formula & space group & system & method & remark & result \\
\hline
YCoAl2 & Cmcm & +1.5% uniaxial strain along [100] & GGA-PBEsol & - & calculated band gap 0.00 eV \\
Mg5O2Te3 & I-4m2 & - & HSE06 & - & bulk modulus 59 GPa \\
CdLaHg4 & P4/mmm & - & PET-OMAD-S (machine-learned potential) & - & lowest optical phonon at the zone centre (negative if imaginary) 30.42 cm⁻¹ \\
Al2InZnSr & Imm2 & in the SrZnInGa2 lattice & r²SCAN & - & density of states within about 0.2 eV of the Fermi level 0.241 states/eV per atom; Drude plasma energy (mean over directions) 4.706 eV; resistivity times mean free path, ρλ (mean over directions) 21.16 10⁻¹⁶ Ω m² \\
Al4Ga2N3As3 & Cm & uniaxial strain ε = +0.8% along [100] & GGA-PBEsol & - & volume 16.1 Å³ per atom \\
ordered CdS0.5Se0.25Te0.25 & I-42m & - & vdW-DF-C09 & - & formation energy -0.55 eV per atom \\
BaSr2Tl3S3Cl3 & Cm & - & HSE06 & - & calculated band gap 3.47 eV \\
InLaO3 & P6_3/mmc & uniaxial strain ε = -1% along [11-20] & GGA-PBEsol & - & calculated band gap 2.22 eV \\
PdLa2Mg2 & I4/mmm & under biaxial strain of +1.5% in the (001) plane & HSE06 & - & calculated band gap 0.00 eV \\
MoNiRu & P-6m2 & - & r²SCAN & - & calculated band gap 0.00 eV \\
SnZnAg2S4 & Pc & (001) biaxial strain, ε_∥ = +1.5%, ε_⊥ = 0 & PBEsol+D3 & - & calculated smallest direct gap 0.577 eV \\
SC16 GaAs & - & - & HSE06 & doubtful: it includes the strain energy of another functional's geometry & energy relative to the zinc blende structure 165.7 meV/atom \\